Simulation summary

Compound; Case; Method; Remark; Σq_IAO(outer H2O) [e]
aqueous [Cu(C2H7NO)2(H2O)2]²⁺; "octahedral, doublet, ligand bound by 2 alcohol OH and 2 amine N, protonated at coordinated alcohol O ×2; ligand, in any protonation state: ethanolamine"; ωB97M-V/SMD//B3LYP-D4 with 12 explicit outer waters; -; 0.38
aqueous [ZrF3(H2O)5]⁺; square antiprismatic, singlet; ωB97M-V/SMD//B3LYP-D4 with 12 explicit outer waters; -; 0.53
[TeOF(OH)4]⁻ in aqueous solution; singlet state, octahedral geometry; ωB97M-V/SMD//B3LYP-D4 with 12 explicit outer waters; -; -0.19
aqueous [Au(C2O4)(OH)(H2O)] complex; "square planar, singlet, ligand bound by 2 carboxyl O; ligand, in any protonation state: oxalate"; ωB97M-V/SMD//B3LYP-D4 with 12 explicit outer waters; -; 0.20
aqueous [Zr(H2PO2)(OH)3(H2O)2] complex; "octahedral, singlet, ligand bound by 1 O; ligand, in any protonation state: hypophosphite"; ωB97M-V/SMD//B3LYP-D4 with 12 explicit outer waters; -; -0.01
[AuCl(OH)(H2O)2]⁺ dissolved in water; square planar, S = 0; ωB97M-V/SMD//B3LYP-D4 with 12 explicit outer waters; -; 0.43
[MoF5(H2O)]2− in water; octahedral, S = 3/2; ωB97M-V/SMD//B3LYP-D4 with 12 explicit outer waters; -; -0.32
[TeO(C2H3O2)(OH)4]⁻ in aqueous solution; "octahedral, singlet, ligand bound by 1 carboxyl O; ligand, in any protonation state: acetate"; ωB97M-V/SMD//B3LYP-D4 with 12 explicit outer waters; -; -0.24
Ir(NH3)(OH)(H2O)4²⁺ (aq); singlet state, octahedral geometry; ωB97M-V/SMD//B3LYP-D4 with 12 explicit outer waters; -; 0.52
aqueous [Sn(NO3)(OH)3(H2O)2] complex; "octahedral, singlet, ligand bound by 1 O; ligand, in any protonation state: nitrate"; ωB97M-V/SMD//B3LYP-D4 with 12 explicit outer waters; -; 0.09
[Cu(C3H3NS)(H2O)3]⁺ dissolved in water; "tetrahedral, singlet, ligand bound by 1 ring N; ligand, in any protonation state: thiazole"; ωB97M-V/SMD//B3LYP-D4 with 12 explicit outer waters; -; 0.22
[IrCl(OH)(H2O)4]⁺ dissolved in water; singlet state, octahedral geometry; ωB97M-V/SMD//B3LYP-D4 with 12 explicit outer waters; -; 0.39
[CeF7]³⁻(aq); capped octahedral, singlet; ωB97M-V/SMD//B3LYP-D4 with 12 explicit outer waters; -; -0.68
aqueous [LaF3(H2O)5] complex; dodecahedral, S = 0; ωB97M-V/SMD//B3LYP-D4 with 12 explicit outer waters; -; 0.00
[Ga(CH3N5)2(OH)2(H2O)2]⁺ dissolved in water; "octahedral, singlet, ligand bound by 2 ring N, protonated at ring N ×2; ligand, in any protonation state: 5-aminotetrazolate"; ωB97M-V/SMD//B3LYP-D4 with 12 explicit outer waters; a structure keeps a stray imaginary mode; 0.33
aqueous [Cu(H3SiO4)2(H2O)3] complex; "square pyramidal, doublet, ligand bound by 2 O, protonated at O ×6; ligand, in any protonation state: silicate"; ωB97M-V/SMD//B3LYP-D4 with 12 explicit outer waters; -; 0.20
Ru(NH3)5(OH)²⁺ (aq); octahedral, S = 1/2; ωB97M-V/SMD//B3LYP-D4 with 12 explicit outer waters; -; 0.12
Ti(C2H7O7P2)(OH)(H2O)3²⁺ (aq); "octahedral, singlet, ligand bound by 2 phosphoryl O, protonated at alcohol O and phosphoryl O ×3; ligand, in any protonation state: 1-hydroxyethane-1,1-diphosphonate"; ωB97M-V/SMD//B3LYP-D4 with 12 explicit outer waters; -; 0.97
[In(C8H5O4)(OH)(H2O)4]⁺ dissolved in water; "octahedral, singlet, ligand bound by 1 carboxyl O, protonated at carboxyl O; ligand, in any protonation state: phthalate"; ωB97M-V/SMD//B3LYP-D4 with 12 explicit outer waters; -; 0.41
aqueous [Ce(HO2)2(H2O)5]⁺; "square antiprismatic, doublet, ligand bound by 2 O and 1 OH, protonated at O and coordinated O; ligand, in any protonation state: peroxide"; ωB97M-V/SMD//B3LYP-D4 with 12 explicit outer waters; -; 0.13
aqueous [Ba(HO2)(OH)(H2O)5] complex; "capped octahedral, singlet, ligand bound by 1 O, protonated at O; ligand, in any protonation state: peroxide"; ωB97M-V/SMD//B3LYP-D4 with 12 explicit outer waters; -; -0.13
aqueous [Ga(C2H4NO2)(H2O)4]²⁺; "octahedral, singlet, ligand bound by 1 amine N and 1 carboxyl O; ligand, in any protonation state: glycinate"; ωB97M-V/SMD//B3LYP-D4 with 12 explicit outer waters; -; 0.64
aqueous [Cu(SO3)(H2O)3] complex; "square pyramidal, doublet, ligand bound by 2 O; ligand, in any protonation state: sulfite"; ωB97M-V/SMD//B3LYP-D4 with 12 explicit outer waters; -; 0.07
[HfF7]³⁻(aq); capped trigonal prismatic, singlet; ωB97M-V/SMD//B3LYP-D4 with 12 explicit outer waters; -; -0.68